DFT-PBEsol predicts that Br<sub>12</sub>Cs<sub>4</sub>Pb<sub>3</sub>Sn [Im-3m, #229] (remark: doubtful: the cell and its end members may not have kept one structure) has an energy of mixing ΔE<sub>mix</sub> (reference states: CsPbBr<sub>3</sub> and CsSnBr<sub>3</sub>, both in space group Pm-3m) of 0.867 meV atom⁻¹.
DFT-HSE06 predicts that Br<sub>9</sub>Cs<sub>3</sub>PbSn<sub>2</sub> [P-3m1, #164] (remark: doubtful: it includes the strain energy of another functional's geometry) has an energy of mixing ΔE<sub>mix</sub> (reference states: CsPbBr<sub>3</sub> and CsSnBr<sub>3</sub>, both in space group Pm-3m) of 0.139 meV atom⁻¹.